First-principles data

Within r2SCAN meta-GGA, an O atom (bonded to 2 In and 1 Ga; 3.44 Å from the defect) at an O vacancy holding one H (charge +1; as H on metal; the missing O was bonded to 1 Ga and 2 Zn; nearest metals Ga at 1.9 Å, Zn at 2.0 Å, Zn at 2.3 Å, In at 3.0 Å and Ga at 3.4 Å) in a-In–Ga–Zn–O with cation ratio In:Ga:Zn = 5:1:3 (remark: not checked against measurements; a learned potential made the glass; without the cell's charged background, about 0.2 eV higher per unit of positive charge; with the core hole its sign may differ) is found to have an initial-state O 1s binding-energy shift (relative to its element's mean in the defect-free film) of -0.53 eV and an initial-state O 1s binding-energy shift (relative to the same atom without the defect) of 0.04 eV.
gaseous TaCl5(NCMe) (name: (acetonitrile)pentachlorotantalum) was studied in binary-encounter-Bethe (BEB) theory on Hartree-Fock orbitals with an ωB97M-V threshold (remark: not checked against measurements; its ionization threshold is unsure; Hartree-Fock's electronic state may differ from DFT's), where its total electron-impact ionization cross section at 12 eV equals 0.238 Å², its total electron-impact ionization cross section at 15 eV equals 2.71 Å², its total electron-impact ionization cross section at 20 eV equals 8.57 Å², its total electron-impact ionization cross section at 30 eV equals 16.7 Å², its total electron-impact ionization cross section at 50 eV equals 23.4 Å² and its total electron-impact ionization cross section at 70 eV equals 24.7 Å².
Within r²SCAN with semicore states, an O atom (bonded to 3 In and 1 Zn at 2.00 to 2.23 Å) in amorphous In-Zn mixed oxide with a molar In-to-Zn ratio of 1:1 (defect-free quenched configuration #1) (remark: such values missed their lab check; a learned potential made the glass) is found to have a quadrupole coupling C_Q of ¹⁷O of -1.84 MHz.
Within r2SCAN meta-GGA, Gd–Ga co-doped polar o-phase ZrO₂ (Pca2_1) with Gd on 6.25% and Ga on 6.25% of cation sites, compensated by vacancies on 3.12% of O sites (cell and ions relaxed to zero stress, single Zr₂₈Gd₂Ga₂O₆₂ SQS cell, single-domain state, 1 along the long axis, 3 along P measured from the fluorite phase) (remark: not checked against measurements; uncertain, as one strain is very soft; functionals disagree widely) is found to have a piezoelectric constant d33 of 19.0 pm/V.
A Gaᵢ center in hexagonal gallium(III) nitride (spin magnetic moments of 0 and 1 μB in charge states +3 and +2, respectively) was studied in r²SCAN + one-dimensional multiphonon theory with HSE06 coupling (remark: from an extrapolated curve; near or past the s-wave limit, so it only shows fast capture; such values missed their lab check badly, and real capture can be far faster), where its direct multiphonon capture cross-section at 300 K (electron capture at charge +3) equals 2.4e-12 cm².
An O atom (neighbours Zn at 2.00 Å (which has 4 O), Zn at 2.07 Å (4 O), In at 2.13 Å (3 O), In at 2.22 Å (5 O); 5.96 Å from the defect) at an O vacancy holding one H (charge 0; as H on metal; the missing O was bonded to 4 Zn; nearest metals Zn at 1.7 Å, Zn at 1.8 Å, Zn at 2.3 Å, Zn at 3.2 Å and Zn at 3.4 Å) in amorphous In-Zn mixed oxide with a molar In-to-Zn ratio of 1:2 was studied in HSE06 on r²SCAN geometries (remark: a learned potential made the glass; this form is never the stable one in HSE06), where its net s spin on the atom (in its PAW sphere) equals 0.006 electrons and its net p spin on the atom (in its PAW sphere) equals 0.062 electrons.
Within RPBE ΔSCF on r²SCAN+rVV10 geometries, a surface Mo atom (bonded to 10 Mo, and to F of the adsorbate; level with the adsorbate-free surface's top heavy atom; one of 7 alike) beside reacted ClF3 (split into Cl (on Mo) and 3 × F (on Mo)) on uncovered (110) face of molybdenum (adsorbed at an areal density of 0.89/nm²) (remark: its lab check passed, but had no case like this; other products may be lower) is found to have a core-level Mo 3d5/2 binding energy (from the Fermi level, calibrated to one measured line) of 227.84 eV and a core-level Mo 3d5/2 binding-energy shift (relative to the substrate's own line) of -0.05 eV.
Within r2SCAN meta-GGA, a Hf_Y center in YAG (yttrium aluminum garnet) is found to have a distance from the Hf atom to its nearest neighbour, O (charge +1) of 2.17 Å and a displacement of the Hf atom from the lattice site (charge +1) of 0.00 Å.
Within HSE06-D3//r²SCAN+rVV10, COS adsorbed on α-cristobalite SiO2(101) with 4.9 single silanols per nm² (coverage 0.61 per nm², intact) (remark: the same calculation in r2SCAN+rVV10 missed its lab check) is found to have an adsorption energy (negative if bound) of -0.35 eV.
Within HSE06 hybrid DFT, V_O near the a-SiO₂/a-InGaZnO₄ interface (at a depth of 6.4 Å in amorphous InGaZnO₄ from interface 1, with 1 Ga, 1 In and 1 Zn nearest neighbors) (remark: one site in one model) is found to have a net spin moment (charge state +1) of 1 μB, a shortest distance across the vacancy, Ga-Zn (charge state +1) of 2.94 Å and a largest Hirshfeld spin of one atom, on Ga (charge state +1) of 0.32 μB.
Within PBEsol + Boltzmann transport with a constant mean free path, Ta₆Zn₇ in R3̄m (r²SCAN geometry) (remark: the same calculation in r2SCAN missed its lab check) is found to have an ordinary weak-field Hall coefficient at 295 K (negative if electron-like) (field along a) of 1.66 ×10⁻¹⁰ m³/C, an ordinary weak-field Hall coefficient at 295 K (negative if electron-like) (field along c) of -25.9 ×10⁻¹⁰ m³/C and an ordinary weak-field Hall coefficient at 295 K (negative if electron-like) (averaged over directions) of -7.54 ×10⁻¹⁰ m³/C.
Within GGA-PBEsol, wurtzite-type Zn₀.₆₇Mg₀.₃₃O containing Zr at 2.08% of cation sites and charge-balancing cation vacancies at 2.08% of cation sites (0 GPa, Zn₃₀Mg₁₆ZrO₄₈ quasirandom supercell, single configuration) (remark: the same calculation in HSE06 missed its lab check) is found to have a computed band gap (counting any defect levels) of 1.30 eV.
Within CCSD(T)//ωB97X-D3(BJ), the gas-phase dissociation AsEt → As + C2H5 (remark: not checked against measurements) is found to have a bond dissociation energy at 0 K of 2.14 eV.
aluminum in place of indium plus added hydrogen close to where amorphous Al₂O₃ meets the (001) surface of bixbyite-phase In₂O₃ (3.7 Å from interface 1, on the bixbyite In₂O₃ side) was studied in HISS (remark: one site in one model; not checked against measurements), where its binding energy (positive if bound) relative to a free H atom (Fermi level at the VBM of bixbyite In2O3) equals 5.81 eV, its binding energy (positive if bound) relative to a free H atom (Fermi level at mid-gap of bixbyite In2O3) equals 4.04 eV and its binding energy (positive if bound) relative to a free H atom (Fermi level at the CBM of bixbyite In2O3) equals 2.26 eV.
Within ωB97M-V//ωB97X-D3(BJ), gaseous Si(iPr)Cl2 (name: dichloro(isopropyl)silicon) is found to have a Si 3p share of the extra electron's orbital in the relaxed anion of 42 %, a Si 3s share of the extra electron's orbital in the relaxed anion of 23 %, a Cl 3p share of the extra electron's orbital in the relaxed anion of 16 %, a C 2p share of the extra electron's orbital in the relaxed anion of 11 % and a root-mean-square radius of the extra electron's orbital in the relaxed anion of 2.0 Å.
An O atom (bonded to 2 Si at 1.62 Å with an angle of 127°; 2.7 Å into the amorphous SiO2 from the SiO2/HfO2 interface nearest the channel's lower face) in a stack of HfO2/nitrided SiO2 on Si(001) was studied in r²SCAN ΔSCF on HSE06 geometries (remark: atoms' shifts narrowly missed their lab check; one small model of the interface), where its core-level O 1s binding-energy shift (relative to the mean line inside the amorphous SiO2 on the channel's upper face) equals 0.62 eV.
Within HSE06 hybrid DFT, a vacancy of Al in wurtzite AlN in P63mc (charge 0, spin 3/2, about C3v symmetry, nucleus: Al with 4 N at 1.87 to 1.89 Å, 1.88 Å from the atom with the most spin, mean of 3 alike) (remark: the isotropic part lacks core polarization) is found to have an isotropic ²⁷Al hyperfine coupling a of -7.32 MHz and an axial ²⁷Al hyperfine coupling b (A∥ = a + 2b) of 0.44 MHz.
a (111)-oriented SrTiO₃/BaTiO₃ perovskite superlattice (period of 1 + 1 cation planes, relaxed to zero stress, R3m, pseudocubic frame with a ≤ b ≤ c) was studied in r²SCAN+rVV10 (remark: not checked against measurements; omits the quantum motion that keeps real SrTiO3 non-polar), where its mean polar displacement of Ti along a equals 0.077 Å, its mean polar displacement of Ti along b equals 0.077 Å and its mean polar displacement of Ti along c equals 0.077 Å.
Within ωB97M-V//ωB97X-D3(BJ), the gas-phase dissociation Mo(cod)(CO)4⁻ → Mo(cod)(CO)3⁻ + CO (cod: 1,5-cyclooctadiene) (remark: not checked against measurements) is found to have a dissociation energy at 0 K of 0.23 eV.
the sublimation 1/2 Ag2(thd)2(PEt3)2(s) → AgC17H34O2P(g) (P1̄ molecular crystal with 2 formula units in the primitive unit cell) was studied in r²SCAN+rVV10//rev-vdW-DF2 (remark: the same calculation in rev-vdW-DF2 missed its lab check on differences between like compounds), where its static sublimation energy (no vibrations) equals 155.8 kJ/mol and its sublimation enthalpy at 298 K (estimated as the static energy minus 2RT) equals 150.9 kJ/mol.
Within GGA-PBEsol, perovskite SrTiO3 with 1 Mg for Sr in 8 formula units (stress-free, space group Amm2, pseudocubic axes a ≤ b ≤ c, single domain at 0 K and fixed strain) (remark: the same calculation in r2SCAN+rVV10 missed its lab check; the cell is polar, so this may be a frozen ferroelectric's response; omits the quantum motion that keeps real SrTiO3 non-polar) is found to have a mean static permittivity of 97.7, a static permittivity along a of 194, a static permittivity along b of 49.3 and a static permittivity along c of 49.3.
Pd_Al at the unstable stacking fault along the 1/6[112̄] slip path on (111) in aluminium in Fm3̄m was studied in r2SCAN meta-GGA (remark: not checked against measurements), where its segregation energy (on the site nearest the fault plane, negative if bound) equals -0.001 eV, its segregation energy (on the lowest site near the fault, negative if bound) equals -0.035 eV and its change in the fault energy per 1% of sites (estimated for a dilute random solution) equals 1.0 mJ/m².
A Zn atom (neighbours O at 1.90, 1.91, 1.96 and 2.03 Å; nearest metal Zn at 2.81 Å; 4.6 Å from the defect) at an O vacancy (charge +1; the missing O was bonded to 2 Ga and 1 Zn; nearest metals Ga at 1.8 Å, Ga at 2.0 Å, Zn at 2.6 Å, Zn at 3.0 Å and Zn at 3.4 Å) in amorphous Ga-Zn mixed oxide with a molar Ga-to-Zn ratio of 1:5 was studied in LAK on r²SCAN geometries (remark: not checked against measurements; a learned potential made the glass; the isotropic part lacks core polarization; this form is never the stable one in HSE06), where its isotropic ⁶⁷Zn hyperfine coupling equals 15.5 MHz, its principal ⁶⁷Zn hyperfine value (smallest in size) equals 13.3 MHz, its principal ⁶⁷Zn hyperfine value (middle in size) equals 14.4 MHz and its principal ⁶⁷Zn hyperfine value (largest in size) equals 18.8 MHz.
Within r2SCAN meta-GGA, oxygen at an interstitial site near the junction of orthorhombic-phase HfO₂(100) and amorphous SiO₂ (site in a-SiO₂ at 6.2 Å from interface no. 2, coordinated by 2 Si in the 0 state and by 2 Si in the -2 state) (remark: one site in one model; a metastable level in HSE06; the defect moves or rebonds away from this site; its depth differs with its charge; the same calculation in HSE06 missed its lab check) is found to have a transition level above valence band of orthorhombic HfO2 (0/-1) of 2.20 eV and a transition level above valence band of orthorhombic HfO2 (-1/-2) of 1.76 eV.